MACE-MPA-0 (machine-learned potential) gives ZnGa₂SnO₆ in R3, no. 146 a B0 of 173 GPa.
PET-OMat-S (machine-learned potential) predicts that LaYLiAl in P4mm, no. 99 has a B0 of 38 GPa.
DFT-LDA predicts that CaIn₃ in Pm3̄m, no. 221 has a B0 of 51 GPa.
r²SCAN gives Fr₃HF₂ in P3̄m1, no. 164 a B0 of 18 GPa.
EAM (force field) predicts that TaAu2Cu in P4/mmm (remark: doubtful: it relaxed to a cell whose proportions differ from the given one's by over 8%) has a B0 of 123 GPa.
PET-MAD-S 1.6 (machine-learned potential) gives Zr₃TiSb₂As₂ in P6̄m2, no. 187 (P3m1 order with 15% unlike pairs) a B0 of 103 GPa.
PET-OMat-S (machine-learned potential) gives Sn₄GaS₈ in F4̄3m, no. 216 a B0 of 41 GPa.
MACE-MPA-0 (machine-learned potential) gives LaZrCo₂Ge₂ in P3̄m1, no. 164 a B0 of 105 GPa.
GGA-PBEsol gives Ta₅WRu₆ in Immm, no. 71 a B0 of 280 GPa.
GGA-PBEsol predicts that Nb₂PdTe₄ in C2/m, no. 12 has a B0 of 87 GPa.
GGA-PBEsol gives SrIn₂SnO₆ in R3̄, no. 148 a B0 of 93 GPa.
MACE-MPA-0 (machine-learned potential) predicts that Mo₂RhNi in P4/mmm, no. 123 has a B0 of 265 GPa.
GGA-PBEsol gives BaPdSn₂ in Cmcm, no. 63 a B0 of 61 GPa.
GGA-PBEsol predicts that wurtzite MgTe has a B0 of 36 GPa.
GGA-PBEsol gives TiIrCu₄ in F4̄3m, no. 216 a B0 of 206 GPa.
DFT-LDA predicts that Cs₂NbVS₄ in P6̄m2, no. 187 has a B0 of 83 GPa.
SevenNet-0 (machine-learned potential) predicts that Rb₄KH₅ in R3̄m, no. 166 has a B0 of 15 GPa.
MACE-MPA-0 (machine-learned potential) gives AlPb₂NbO₆ in Amm2, no. 38 (remark: doubtful: the cell is unstable against strain in DFT) a B0 of 110 GPa.
r²SCAN predicts that ZrPdAuTl in F4̄3m, no. 216 has a B0 of 137 GPa.
r²SCAN gives TiNb₄ in C2/m, no. 12 a B0 of 162 GPa.
HSE gives Sr₃Ta₂HfO₉ in P3̄m1, no. 164 a B0 of 192 GPa.
SevenNet-0 (machine-learned potential) predicts that Pb₂LiCuS₂F₂ in P4̄m2, no. 115 has a B0 of 55 GPa.
GGA-PBEsol gives CuCd₂GaTe₄ in I4̄2m, no. 121 a B0 of 49 GPa.
GGA-PBEsol predicts that Li₇Ga in P1̄, no. 2 has a B0 of 20 GPa.
PET-OMat-S (machine-learned potential) gives Ti3Co4Pt in R-3m a B0 of 183 GPa.
GGA-PBEsol predicts that WMoPt₂ in Cmmm, no. 65 has a B0 of 315 GPa.
EAM (force field) predicts that Ni₃Cu in Pmmn, no. 59 has a B0 of 149 GPa.
EAM (force field) gives MoCo in Pm-3m (on the lattice of TiCo) a B0 of 176 GPa.
PET-MAD-S 1.6 (machine-learned potential) predicts that BaTiSe₃ in I4/mcm, no. 140 has a B0 of 63 GPa.
r²SCAN gives Ti₃Co₄ in I4/mmm, no. 139 a B0 of 156 GPa.
r2SCAN+D3(BJ) gives Al₂TeSe in P3m1, no. 156 a B0 of 27 GPa.
SevenNet-l3i5 (machine-learned potential) predicts that Co2Cu2Ni3 in Cm has a B0 of 224 GPa.